WC (space group P-6m2), free-standing 1.49 nm diameter [10-10] nanowire, 84 atoms per repeat, as W42C42 | r2SCAN (remark: magnetic here, unlike the bulk, perhaps spuriously; functionals differ widely on its moments) | density of states at the Fermi level 0.326 states/(eV atom)
P6₃mc phase of InN with 1.39% of its indium atoms replaced by carbon (4.5×10²⁰ cm⁻³), periodic array of neutral dopants, at the undoped r2SCAN lattice, site symmetry m, no spin-orbit coupling | r2SCAN (remark: not checked against measurements) | theoretical undoped host band gap 0.068 eV
B1 magnesium oxide, Li-on-Mg substitution, net spin 1 μB at charge 0 and 0 μB at charge -1 | HISS (remark: from an extrapolated curve; such values missed their lab check) | reorganization energy in charge state 0, from the optimized geometry of charge state -1 1.26 eV | Huang–Rhys factor on the q = 0 potential energy surface, starting from the q = -1 structure 19
H-WTe<sub>2</sub> (one layer) on a polar CuInP<sub>2</sub>S<sub>6</sub> monolayer substrate, √3×√3 on 1×1 cells, rotated by 30°, the polar layer strained to fit, the polar layer's dipole towards H-WTe2, which lies on its side with the Cu | HSE06-D3(BJ) on r2SCAN+rVV10 geometries (remark: not checked against measurements) | out-of-plane electrostatic potential difference Δφ, vacuum above minus below 0.625 V
the gas-phase dissociation SeMe(OSiMe3) → Se(OSiMe3) + CH3 | B2GP-PLYP-D3(BJ)//ωB97X-D3(BJ) (remark: not checked against measurements) | bond dissociation energy at 0 K 2.48 eV
ferroelectric Pca2_1 Hf<sub>0.5</sub>Zr<sub>0.5</sub>O<sub>2</sub>(111) film sandwiched between Ru(0001) electrodes under short-circuit conditions, 6 cation planes thick, ordered alloy, hcp Ru strained to fit the film, abrupt single-domain model, polarization counted from cubic fluorite, with In in place of all the outermost cations and 1/2 O removed for each outermost cation at its top interface, at the top electrode | PBEsol on r2SCAN+rVV10 geometries (remark: the same calculation in r2SCAN+rVV10 missed its lab check; includes any change in the interface's bonding) | n-type SBH difference between polarization states (away from minus toward the electrode) -0.20 eV
Si-O bond breaking by H2O in the water-solvated Si(OSiH<sub>3</sub>)F<sub>2</sub>-OSiH<sub>3</sub> cluster model of SiO<sub>2</sub>, 4 further explicit waters, in pure water, associative path | ωB97M-V/SMD//B3LYP-D4 (remark: this method missed its lab check) | overall free-energy barrier ΔG‡ (25 °C, largest climb from the reactants or any earlier minimum) 45.3 kJ mol⁻¹ | base-10 logarithm of the per-bond Eyring rate (s⁻¹) in neat water at 25 °C 4.9
the reaction MoO2Br2* → MoO2Br* + Br* on Mo(321) precovered with 10.8 O per nm², 1.11 nm² cell | rev-vdW-DF2 (remark: the layer rearranges into a higher form than its reference, and a lower one may exist) | molybdenum-bromine distance in the activated complex (bond being broken) 3.92 angstrom | imaginary frequency of the transition state (magnitude, rigid slab) 42 cm-1 | net atomic Bader charges summed over the adsorbate in the transition state -1.91 e | ZPE correction to the forward barrier -0.01 eV
am-InGaZnO<sub>4</sub>, O atom (bonded to 1 In, 1 Ga and 1 Zn; to 2 In, 1 Ga and 1 Zn without the defect; 3.01 Å from the defect) at an O vacancy holding one H (charge -1; as H on metal; the missing O was bonded to 2 In and 2 Zn; nearest metals Zn at 1.8 Å, Zn at 2.0 Å, In at 2.1 Å, In at 2.6 Å and Zn at 3.8 Å) | LAK on r2SCAN geometries (remark: such values missed their lab check; a learned potential made the glass; it may ionize in a larger cell; metals trap two of the electrons, and in HSE06 such forms are almost never as stable as charge +1) | ¹⁷O QCC (C_Q) 4.61 MHz
c-indium oxide, Ag-on-In substitution, on the In site with 6 O neighbours at a mean 2.18 Å, net spin 1 μB at charge +1 and 0 μB at charge 0, in a metastable form at charge 0 | r2SCAN + one-dimensional multiphonon theory with HSE06 coupling (remark: a lower electronic state was found; from an extrapolated curve; other routes probably dominate; such values missed their lab check badly, and real capture can be far faster) | direct multiphonon electron capture cross-section at 300 K, charge state +1 3e-15 cm²
rutile SnO2 (space group P42/mnm), interstitial Sb, in the lowest form on its migration path | DD-r2SCAN (remark: not checked against measurements) | lowest principal value of the force dipole tensor at defect charge q = +3, Fermi level at the top of the valence band (positive when it dilates the crystal) 28.6 eV | intermediate principal value of the elastic dipole tensor (positive = expansive) for charge state +3, Fermi level at the VBM 36.0 eV | largest elastic dipole eigenvalue at charge +3, Fermi energy at the valence-band maximum (positive if the lattice expands) 37.3 eV
dimolybdenum carbide (Mo<sub>2</sub>C) (space group Pbcn), Pt-on-C substitution, rich limits set by the pure elements or spontaneous vacancies, ignoring other compounds | optB86b-vdW on r2SCAN geometries (remark: not checked against measurements) | solution energy of Pt under Mo-rich conditions, relative to bulk Pt 4.62 eV | solution energy of Pt under C-rich conditions, relative to bulk Pt 5.18 eV
wurtzite gallium nitride (space group P6<sub>3</sub>mc), Sc-Fe pair (Sc<sub>Ga</sub>–Fe<sub>Ga</sub>), charge +1, spin 2, about C1 symmetry, nucleus: Ga with 4 N at 1.93 to 2.00 Å, 3.18 Å from the atom with the most spin | HSE06 (remark: the isotropic part lacks core polarization) | Fermi contact term for ⁶⁹Ga 17.3 MHz | axial hyperfine coupling constant b of ⁶⁹Ga (with A∥ = a + 2b) 1.50 MHz
amorphous In-Ga-Zn oxide (In:Ga:Zn = 5:1:6), O atom (bonded to 3 In and 1 Zn; 3.25 Å from the defect) at an O vacancy (charge 0; the missing O was bonded to 4 Zn; nearest metals Zn at 1.6 Å, Zn at 1.6 Å, Zn at 1.7 Å, Zn at 2.1 Å and Ga at 3.5 Å) | r2SCAN (remark: not checked against measurements; a learned potential made the glass; with the core hole its sign may differ) | initial-state O 1s core-level binding energy shift relative to the O average in the defect-free film -0.13 eV | initial-state O 1s core-level shift (CLS) from the same atom's binding energy in the pristine structure -0.28 eV
the gas-phase protolysis TaH2(NH2)Cp2 + NH3 → TaH(NH2)2Cp2 + H2 | ωB97X-D3(BJ) | d(Ta-H) for the reacting bond of reactant 1 1.76 angstrom | BO_Mayer(Ta–H) of the reacting bond in reactant 1 0.89 | Hirshfeld charge of Ta in the first reactant 0.39 e | r(H-N) for the reacting bond of reactant 2 1.01 angstrom | Mayer bond order of the reacting H-N bond in the second reactant 1.00
rutile GeO<sub>2</sub>:W (P42/mnm) with W_Ge on 4.17% of Ge sites, 1.5×10²¹ cm⁻³, periodic array of neutral dopants, at the undoped r2SCAN lattice, site symmetry mmm, no spin-orbit coupling | r2SCAN (remark: not checked against measurements; another form is close in energy, and other methods may prefer it; dopant states pin the Fermi level, so the carrier count is an estimate) | Ē_d,maj − E<sub>V</sub> of the lowest W d level in the CB 2.79 eV | bottom of the lowest majority-spin W d level in the conduction band, above the valence band edge 2.76 eV | upper edge of the lowest majority-spin W d band in the conduction band, above the VBM 2.84 eV | occupation of the lowest majority-spin W d state in the CB 94 % | localisation on the W atom of the lowest majority-spin W d band in the conduction band 69 %
amorphous In-Ga-O with In:Ga = 1:5, O atom (neighbours Ga at 1.86 Å (which has 4 O), Ga at 1.92 Å (3 O), Ga at 1.98 Å (5 O); 2.4 Å from the defect) at an O vacancy (charge 0; the missing O was bonded to 1 In and 2 Ga; nearest metals In at 1.4 Å, Ga at 1.5 Å, Ga at 2.5 Å, In at 3.4 Å and Ga at 3.6 Å) | r2SCAN with half a core hole (remark: such values missed their lab check; a learned potential made the glass) | shift in the O K-edge absorption threshold with respect to the same atom without the defect -0.22 eV | O K-edge XANES centroid shift (same atom, with defect minus without) -0.22 eV
Mo substituting for Ti at the (131) twin boundary in C54 TiSi2, 2.74 solute atoms per nm², with a the shortest axis and c the longest | r2SCAN + Landauer transport (remark: this method missed its lab check on pure metals' clean boundaries; the solute hardly binds there; the solute's site lies off the boundary plane; may not be converged) | change in specific resistance relative to the clean grain boundary 0.73 fΩ m² | ASR (area-specific resistance) 2.67 fΩ m² | ⟨R⟩, average electron reflection probability 62.5 % | Landauer conductance divided by cross-sectional area 0.2338 ×10¹⁵ S/m²
gas-phase conversion of HfH<sub>2</sub>I<sub>2</sub> to HfH<sub>3</sub>I via protonolysis by H<sub>2</sub> with release of HI | collision-limit rate theory on CCSD(T)//ωB97X-D3(BJ) (remark: the same calculation in ωB97M-V missed its lab check on rates; no saddle was found, and the real rate may be far lower) | log10 k<sub>∞</sub> at 100 °C (upper limit, k<sub>∞</sub> in cm³ molecule⁻¹ s⁻¹) -35.9 | log10 k<sub>∞</sub> at 200 °C (upper limit, k<sub>∞</sub> in cm³ molecule⁻¹ s⁻¹) -30.0 | log10 k<sub>∞</sub> at 300 °C (upper limit, k<sub>∞</sub> in cm³ molecule⁻¹ s⁻¹) -26.2 | log10 k<sub>∞</sub> at 400 °C (upper limit, k<sub>∞</sub> in cm³ molecule⁻¹ s⁻¹) -23.5
amorphous In-Ga-Zn-O (In:Ga:Zn = 2:3:1), Ga atom (bonded to 4 O; 2.57 Å from the defect) at an O vacancy (charge +2; the missing O was bonded to 3 In and 1 Ga; nearest metals In at 2.4 Å, In at 2.4 Å, In at 2.5 Å, Ga at 2.6 Å and Ga at 2.6 Å) | LAK on r2SCAN geometries (remark: such values missed their lab check; a learned potential made the glass; includes a lasting rearrangement of the glass) | ⁷¹Ga quadrupole coupling constant (C_Q) -18.1 MHz
α-cristobalite SiO<sub>2</sub>(101) surface with 4.9 single silanol groups per nm², band of the Si-O stretch of OH bonded to Si (mixed with the bend of OH bonded to Si; motion of the slab's own bonds; the lower in wavenumber of 2 such; one mode per cell) at the reacting site after the step O-HfCl3* + H2O2 → O-HfCl2(OOH)* + HCl (earlier: HfCl4 binds at O-H and loses Cl as HCl), 1.6 nm² cell | PBEsol (remark: not checked against measurements; the product may have lower forms) | infrared intensity per cell for polarization perpendicular to the surface 41 km/mol
β-phase Si<sub>3</sub>N<sub>4</sub>(0001) at coverages of 6.0 NH<sub>2</sub> nm⁻² and 6.0 NH nm⁻², reaction Ta-N-H* + AlMe3 → Ta-N-AlMe2* + CH4 (next cycle's ligand exchange; following N-H* + TaCl5 → N-TaCl4* + HCl and then N-TaCl4* + NH3 → N-TaCl3(NH2)* + HCl and then N-TaCl3(NH2)* + NH3 → N-TaCl2(NH2)2* + HCl and then N-TaCl2(NH2)2* + NH3 → N-TaCl(NH2)3* + HCl and then N-TaCl(NH2)3* + NH3 → N-Ta(NH2)4* + HCl; the grafted Ta is bonded to one NH of the surface), 1.50 nm² cell | r2SCAN+rVV10 | zero-point correction to the activation barrier (from an intermediate) -0.15 eV | zero-point energy correction to the transition-state energy relative to the separated reactants 0.01 eV | zero-point vibrational energy (ZPVE) correction to the adsorption energy prior to reaction 0.11 eV | change in zero-point energy from isolated reactants to isolated products 0.04 eV
OOH adsorbed on Rh(111) precovered with 3.0 PF3 per nm², 1.01 nm² cell | RPBE//rev-vdW-DF2 (remark: the same calculation in rev-vdW-DF2 missed its lab check on clean surfaces; an adsorbed state may be short-lived; a bond is so stretched that an adsorbate may be little more than its pieces; includes a transfer of charge that depends on the cell, and is probably overstated) | ΔΔE_ads vs. clean surface (positive = weaker binding) 0.06 eV
Si0.5Ge0.5(100)-(2×1), with one H on each dimer atom, recoil ejection of Si from the surface, kick along the outward normal to the Si atom, which has 3 Si-Ge and 1 Si-Si bonds to the surface and lies 2.69 Å below the highest atom, 1.22 nm² cell at 0 K | r2SCAN+rVV10 on r2SCAN geometries (remark: not checked against measurements) | ΔE for removal of neutral Si to infinity (all atoms frozen) 8.68 eV
amorphous In-Ga-Zn-O (In:Ga:Zn = 3:1:2), O atom (neighbours Ga at 1.85 Å (which has 3 O), Zn at 1.99 Å (4 O), In at 2.22 Å (6 O); 2.9 Å from the defect) at an O vacancy with one H 3.6 Å away (charge 0; as H on metal; the missing O was bonded to 3 In and 1 Ga; the metals nearest to the vacant site are Zn at 1.7 Å, Ga at 1.8 Å, In at 2.5 Å, Zn at 2.9 Å and Zn at 3.5 Å) | r2SCAN (remark: a learned potential made the glass; this form is never the stable one in HSE06) | s-orbital spin population in the atom's PAW sphere 0.006 electrons | atomic p spin population (PAW sphere) 0.052 electrons
Mn monomer at an A step (square microfacet) on Hf(0001) | PBEsol (remark: the same calculation in r2SCAN+rVV10 missed its lab check on barriers; a lower route may have been missed; functionals disagree on its spin) | migration barrier along the step bottom, by hopping 0.658 eV
diamond(100)-(2×1) with each dimer atom capped by one H, etch step (*C)2(*CH)CH + NF2(g) → (*C)2(*CH)C• + NHF2(g) (NF2• taking H), 1.01 nm² cell | HSE06-D3(BJ)//r2SCAN+rVV10 with a ωB97M-V cluster correction (remark: not checked against measurements) | E<sub>ads</sub> of the reactant (negative if bound) -0.09 eV | overall reaction energy (isolated reactants to isolated products) 1.34 eV
CH adsorbed on Si-terminated NbSi2(10-12) precovered with 2.0 N per nm², 1.53 nm² cell | optB88-vdW//rev-vdW-DF2 (remark: the same calculation in rev-vdW-DF2 missed its lab check on clean surfaces; the surface itself rearranges; the search may have missed a lower arrangement of the layer) | formation energy w.r.t. CH<sub>4</sub>(g) + H<sub>2</sub>(g) 0.72 eV | ΔΔE_ads vs. clean surface (positive = weaker binding) 0.00 eV
Al(Me-amd)I adsorbed on Al-terminated NiAl(100), Me-amd: N,N'-dimethylacetamidinate | rev-vdW-DF2 (remark: some starts fell apart, so it may be short-lived) | nearest-neighbor distance from adsorbate Al to surface Al 2.50 angstrom | shortest N-Al distance (adsorbate N, surface Al) 2.00 angstrom | shortest C-Al distance (adsorbate C, surface Al) 2.04 angstrom | r(Al–N) within the adsorbate 1.96 angstrom | longest C-N bond length in the adsorbate 1.56 angstrom | r(Al–C) within the adsorbate 2.51 angstrom
ZrO<sub>2</sub>(-111) (monoclinic, hydroxylated, bridging OH at 4.5 nm⁻²), C atom (bonded to H and 2 C; one of 4 alike) of intact adsorbed MgCp2, coverage 0.75 per nm² | r2SCAN+rVV10 (remark: partly dissociated, with a bond stretched by over 18%; a bond of the surface opens) | internuclear distance of the carbon-hydrogen bond 1.08 angstrom | min. C-C bond distance 1.39 angstrom | longest C–C bond 1.43 angstrom | perpendicular height above the outermost heavy atom of the adsorbate-free substrate 1.6 angstrom
gas-phase protolysis Cu(iPr-amd) + HN(CH3)2 → Cu(N(CH3)2) + HiPr-amd, HiPr-amd: N,N'-diisopropylacetamidine, iPr-amd: N,N'-diisopropylacetamidinate | ωB97X-D3(BJ) | new Cu–N bond length in the first product 1.83 angstrom | MBO(Cu–N) for the new bond in the first product 0.94 | first product's Hirshfeld charge on copper 0.36 e | H-N distance (new bond, second product) 1.01 angstrom | BO_Mayer(H–N) of the new bond in product 2 0.98
copper (Cu) (space group Fm-3m), cleavage along a (111) plane doped with In at Cu sites, 9.04 In per nm² or 1 per 2 primitive cells of the plane, neutral cell, cut between atomic planes 2.06 Å apart | RPBE on rescaled r2SCAN geometries (remark: the same calculation in r2SCAN missed its lab check) | change in relaxed work of separation per In atom (bulk-to-surface segregation energy, negative if embrittling) -0.98 eV | relative change in relaxed work of separation with respect to the pure crystal -60.2 %